amorphous ternary oxide containing indium and gallium in a mole ratio of 2 to 1, O atom (bonded to 3 In; to 4 In without the defect; 3.01 Å from the defect) at interstitial H (charge -1; as a hydroxyl; nearest metals In at 2.5 Å, Ga at 2.7 Å, In at 2.8 Å, In at 2.8 Å and Ga at 2.9 Å) by r2SCAN meta-GGA (remark: not checked against measurements; a learned potential made the glass; it may ionize in a larger cell; metals trap two of the electrons, and in HSE06 such forms are almost never as stable as charge +1; includes a lasting rearrangement of the glass; without the cell's charged background, about 0.2 eV higher per unit of positive charge; with the core hole its sign may differ) -> initial-state O 1s core-level shift (CLS) from the mean O binding energy in the defect-free film -0.41 eV, initial-state O 1s core-level shift (CLS) from the same atom's binding energy in the pristine structure -0.51 eV
a free-standing (100) film of 6 cation layers cut from antipolar orthorhombic (Pbca) ZrO2, indexed on a 10.1 × 5.3 × 5.1 Å cell, with 1 × (O replaced by NH) on each face per 27 Å² cell by r2SCAN+rVV10 (remark: not checked against measurements; the bare film is only metastable) -> reaction energy relative to the bare film per O replaced by NH, with NH3 consumed and H2O released (negative if favorable) 1.260 eV